First-principles data

DFT (r2SCAN) predicts that orthorhombic perovskite HoTiO₃ (remark: 4f moments left out) has a net moment of 0.20 μB per atom.
DFT (r2SCAN) predicts that Ba(N3)2 (C2/m) has a net moment of 0.00 μB per atom.
DFT (r2SCAN) predicts that Sc₃TcAl₃Ge₂ (P6̄2m) has a net moment of 0.00 μB per atom.
r2SCAN+rVV10 predicts that KGa₂I₃Br₄ (P1) has a net moment of 0.00 μB per atom.
DFT (r2SCAN) predicts that YRe₂AlC (Cmcm) has a net moment of 0.00 μB per atom.
DFT (r2SCAN) gives Ba₃Ni₄P₄H₂ (P4mm) a net moment of 0.00 μB per atom.
r2SCAN+rVV10 predicts that K2LiBAs2 (Pmmn) has a net moment of 0.00 μB per atom.
DFT-PBE gives K₂Au (Fd3̄m) a net moment of 0.00 μB per atom.
DFT (r2SCAN) gives GaAlV₂O₈ (P2) a net moment of 0.00 μB per atom.
r2SCAN+rVV10 predicts that Na2CdSiSe4 (I-4) has a net moment of 0.00 μB per atom.
DFT (r2SCAN) predicts that Al(IO₃)₃ (P6₃) has a net moment of 0.00 μB per atom.
DFT (r2SCAN) gives CsPbH (R3̄m) a net moment of 0.00 μB per atom.
r2SCAN+rVV10 gives MgZn(OH)₄ (P3̄m1) a net moment of 0.00 μB per atom.
DFT (r2SCAN) gives RbPt₄Ge₃ (P4/mmm) a net moment of 0.00 μB per atom.
r2SCAN+rVV10 gives NaPbBi (P6̄m2) a net moment of 0.00 μB per atom.
r2SCAN+D4 predicts that Ge2Sb2Te5 (P3m1) has a net moment of 0.00 μB per atom.
DFT (r2SCAN) predicts that ZrBe2Ge2 (P-3m1) has a net moment of 0.00 μB per atom.
DFT (r2SCAN) predicts that LiSbSe2 (Cm) has a net moment of 0.00 μB per atom.
r2SCAN+rVV10 predicts that Ba4AsNTe (I4mm) has a net moment of 0.00 μB per atom.
DFT (r2SCAN) gives BaBiO₂Br (I4mm) a net moment of 0.00 μB per atom.
DFT (r2SCAN) gives YPd₂Cd (Fm3̄m) a net moment of 0.00 μB per atom.
DFT (r2SCAN) predicts that PrYO₃ (Pnma) (remark: 4f moments left out) has a net moment of 0.00 μB per atom.
DFT (r2SCAN) gives LiNdTi2O6 (R3) (remark: 4f moments left out) a net moment of 0.00 μB per atom.
r2SCAN+rVV10 gives PrOBr (P4/nmm) (remark: 4f moments left out) a net moment of 0.00 μB per atom.